r2SCAN predicts that an O atom (bonded to 1 In, 1 Ga and 1 Zn; 2.62 Å from the defect) at interstitial H (charge -1; as H on metal; nearest metals Ga at 1.6 Å, Zn at 2.6 Å, Ga at 2.8 Å, Zn at 2.9 Å and In at 3.0 Å) in amorphous phase of In-Ga-Zn-O with 1:2:1 cation stoichiometry (remark: not checked against measurements; a learned potential made the glass; usually not the lowest form at this charge; includes a lasting rearrangement of the glass; without the cell's charged background, about 0.2 eV higher per unit of positive charge; with the core hole its sign may differ) has an initial-state O 1s binding-energy shift (relative to its element's mean in the defect-free film) of -0.46 eV and an initial-state O 1s binding-energy shift (relative to the same atom without the defect) of -0.07 eV.
RPBE//rev-vdW-DF2 predicts that Ir(CH2CHCH2)3* → Ir(CH2CHCH2)2* + CH2CHCH2* on CH3C-precovered Ir(111) (3.7 CH3C/nm²) (slab area 1.61 × 10⁻¹⁴ cm² per cell) (remark: it binds differently on the clean surface; the clean surface's cell may differ in width; the clean surface's value is doubtful) has an energy of the transition state less that on the clean surface, both relative to the gas of 1.22 eV.
ωB97X-D3(BJ) predicts that the abstraction reaction Cl + Sb(N(CH3)2)3 → Sb(CH3NCH2)(N(CH3)2)2 + HCl (gas phase) has a Hirshfeld charge on the Sb in the first product of 0.47 e, a Cl-H distance (new bond in the second product) of 1.28 Å, a Cl-H Mayer bond order (new bond in the second product) of 0.99 and a Hirshfeld charge on the Cl in the second product of -0.13 e.
optB88-vdW//rev-vdW-DF2 gives CH3C(CH2)CH3 adsorbed on Al-terminated θ-CuAl2(001) precovered with 2.7 (Cp) per nm² (slab area 1.83 × 10⁻¹⁴ cm² per cell) (remark: the same calculation in rev-vdW-DF2 missed its lab check on clean surfaces; the clean surface's cell may differ in width; it binds differently on the clean surface) a change in adsorption energy from the clean surface (positive if weaker) of 0.38 eV.
LAK on r2SCAN geometries gives an In atom (bonded to 5 O; 2.76 Å from the defect) at an O vacancy (charge +2; the missing O was bonded to 4 In; nearest metals In at 2.2 Å, In at 2.4 Å, In at 2.7 Å, In at 2.8 Å and In at 3.5 Å) in amorphous phase of In-Ga-Zn-O with 10:1:1 cation stoichiometry (remark: such values missed their lab check, which had only other elements; a learned potential made the glass) a quadrupole coupling C_Q of ¹¹⁵In of 321 MHz.
r2SCAN + harmonic transition-state theory gives Cl_i migration in HfC (hafnium carbide) (space group Fm-3m) (ground state Cl on a C site with the C atom pushed out, 1 bar each of HCl and H2, dilute limit, no compound formation) (remark: not checked against measurements; a lower path may have been missed) a log10 of the permeability in atoms/(m s) (100 °C) of -125.9, a log10 of the permeability in atoms/(m s) (400 °C) of -62.3 and a log10 of the permeability in atoms/(m s) (800 °C) of -32.7.
r2SCAN+rVV10 predicts that SiH2I2 on the bare In0.5Ga0.5As(110) surface (coverage 0.69 per nm², reacted: split into SiH2I (on As) and I (on In), 1 I-Si bond opened) (remark: this method missed its lab check; the alloy is an ordered stand-in; other products may be lower) has a reactive adsorption energy from the gas (negative if exothermic) of -1.80 eV.
RPBE at r2SCAN's lattice gives F on N's site next to Sn on Ga's site in wurtzite GaN (space group P63mc) (charge +1, C1 but nearly Cs symmetry, atom: the defect's F, with 3 Ga as neighbours) a single-atom (Einstein) wavenumber (stiffest axis, with all other atoms held) of 339 cm-1.